First-principles data

G0W0@ωB97X-D3(BJ)//ωB97X-D3(BJ) run on gaseous SiCl3(OSiH3), name: trichloro(siloxy)silane (remark: not checked against measurements) finished: binding energy of occupied level 9 (counted from the highest, with levels of like energy grouped) = 20.1 eV, binding energy of occupied level 10 (counted from the highest, with levels of like energy grouped) = 25.6 eV, binding energy of occupied level 11 (counted from the highest, with levels of like energy grouped) = 26.5 eV, binding energy of occupied level 12 (counted from the highest, with levels of like energy grouped) = 31.8 eV
G0W0@ωB97X-D3(BJ)//ωB97X-D3(BJ) run on gaseous CH2FCF3, name: 1,1,1,2-tetrafluoroethane (remark: not checked against measurements) finished: binding energy of occupied level 9 (counted from the highest, with levels of like energy grouped) = 20.1 eV, binding energy of occupied level 10 (counted from the highest, with levels of like energy grouped) = 20.8 eV, binding energy of occupied level 11 (counted from the highest, with levels of like energy grouped) = 23.1 eV, binding energy of occupied level 12 (counted from the highest, with levels of like energy grouped) = 26.1 eV, binding energy of occupied level 13 (counted from the highest, with levels of like energy grouped) = 38.5 eV, binding energy of occupied level 14 (counted from the highest, with levels of like energy grouped) = 41.5 eV
G0W0@ωB97X-D3(BJ)//ωB97X-D3(BJ) run on gaseous SeMe(vinyl), name: methyl(vinyl)selenium (remark: not checked against measurements) finished: binding energy of occupied level 9 (counted from the highest, with levels of like energy grouped) = 21.0 eV, binding energy of occupied level 10 (counted from the highest, with levels of like energy grouped) = 23.6 eV, binding energy of occupied level 11 (counted from the highest, with levels of like energy grouped) = 25.0 eV